DFT (PBE) run on Rh2Pt7B (R3m) finished: density ρ = 18.17 g/cm3, energy relative to competing phases = -1 meV per atom, atomization energy per atom = 5.73 eV per atom, total density of states (TDOS) at EF = 1.71 per eV per atom
r2SCAN+rVV10 run on LiAlO2 (Pna21) finished: heat of formation = -2.99 eV per atom [measured: LiAlO2 (γ, P41212): formation enthalpy = -1188.7 kJ/mol (298.15 K, solution calorimetry)]
DFT (r2SCAN) run on Li4GeO4 (Cmcm, orthorhombic) finished: magnetic moment = 0.00 Bohr magnetons per atom
r2SCAN+rVV10 run on IrGa3Se3 (Pmn21, orthorhombic) finished: density ρ = 7.41 g/cm3, energy relative to competing phases = 50 meV per atom, atomization energy per atom = 4.11 eV per atom
DFT (r2SCAN) run on RuO2 (P42/mnm, tetragonal) finished: spin polarisation of the current along its most favourable direction = 2 %, largest altermagnetic band splitting = 0.70 eV, avg. altermagnetic splitting ΔE_avg = 0.141 eV, E(lowest non-altermagnetic order) − E(lowest altermagnetic order) = 26.2 meV per magnetic atom
r2SCAN+rVV10 run on BiTlSeI2 (P21/m, monoclinic) finished: volume per atom = 37.5 Å^3/atom
r2SCAN+U run on CoBiBa2O6 (C2, monoclinic) finished: calculated band gap Eg = 1.10 eV
r2SCAN+U run on Mn2KO4 (C2/c, monoclinic) finished: heat of formation = -1.81 eV per atom